GaSb (space group F-43m) doped with Se to 1.1×10²¹ cm⁻³ (6.25% substitution of Sb), periodic supercell, dopant charge state q = 0, undoped r2SCAN+rVV10 cell parameters, site point group -43m by r2SCAN meta-GGA (remark: not checked against measurements) -> mean nearest-neighbour distance of selenium 2.606 Å, distance of Se from the ideal lattice position 0.00 Å, average nearest-neighbor distance of the replaced atom in the undoped crystal 2.643 Å
F-43m InSb containing 4.5×10²⁰ cm⁻³ of Se_Sb defects (3.12% of Sb sites), periodic supercell, dopant charge state q = 0, undoped r2SCAN+rVV10 cell parameters, site point group -43m by r2SCAN meta-GGA (remark: not checked against measurements) -> mean nearest-neighbour distance of selenium 2.784 Å, distance of Se from the ideal lattice position 0.00 Å, average nearest-neighbor distance of the replaced atom in the undoped crystal 2.824 Å
3C-SiC (F-43m) with Se on 1.56% of the C sites (7.6×10²⁰ cm⁻³), periodic array of neutral dopants, at the undoped r2SCAN lattice, site symmetry -43m by r2SCAN meta-GGA (remark: not checked against measurements) -> mean nearest-neighbour distance of selenium 2.252 Å, distance of Se from the ideal lattice position 0.00 Å, average nearest-neighbor distance of the replaced atom in the undoped crystal 1.887 Å